## La2NCl3 in Ibam
r2SCAN results
mean La Bader volume: 21.2 Å^3
mean N Bader volume: 15.3 Å^3
mean Cl Bader volume: 30.2 Å^3

## ZrNi4Zn3 in No. 51
r2SCAN results
width of the photon-energy range with hyperbolic dispersion: 0.00 eV
⟨ε_2^inter⟩ (800–2500 nm): 47